We ran DFT (r2SCAN) on Sc2NbB5 (Pmma) and found that its E$_{form}$ is -0.88 eV/atom.
We ran r2SCAN+U on CsCoGe$_2$O$_6$ (P-31m) and found that its E$_{form}$ is -1.83 eV/atom.